Computed values

crystal & space group & case & functional & remark & lattice thermal conductivity at 300 K (1e17 defects/cm³) [W/(m K)] & lattice thermal conductivity at 300 K (1e18 defects/cm³) [W/(m K)] & lattice thermal conductivity at 300 K (1e19 defects/cm³) [W/(m K)] & lattice thermal conductivity at 300 K (1e20 defects/cm³) [W/(m K)] & lattice thermal conductivity at 300 K (1e21 defects/cm³) [W/(m K)] \\
\hline
3C-SiC & F-43m & interstitial Co, charge -1, no free-carrier scattering & r2SCAN + T-matrix and Boltzmann transport & this method missed its lab check on dopants that give free carriers; the defect's scattering is probably a little low; may not be converged in the phonon mesh & 503 & 485 & 400 & 232 & 92.6 \\